Computed values

Compound & Case & Method & Remark & log10 of the pseudo-first-order rate constant (s⁻¹) for reaction of a free site with the gas at 1 Torr and 400 °C & log10 of the pseudo-first-order rate constant (s⁻¹) for reaction of a free site with the gas at 1 Torr and 600 °C & log10 of the pseudo-first-order rate constant (s⁻¹) for reaction of a free site with the gas at 1 Torr and 800 °C & log10 of the pseudo-first-order rate constant (s⁻¹) for reaction of a free site with the gas at 1 Torr and 1000 °C & Decadic logarithm of the unimolecular rate constant (s⁻¹) for reaction of the adsorbed complex at 400 °C & Decadic logarithm of the unimolecular rate constant (s⁻¹) for reaction of the adsorbed complex at 600 °C \\
\hline
(111)-oriented Si surface capped with H atoms & reaction SnCl4(g) + H* → SnCl3* + HCl(g) (exchange with a surface group; the two bonds swap partners) at a surface Si atom, cell area 1.15 nm² & transition-state theory on rev-vdW-DF2//r2SCAN+rVV10 & not checked against measurements; other bonds change too & -7.2 & -5.0 & -3.6 & -2.6 & 1.6 & 4.2 \\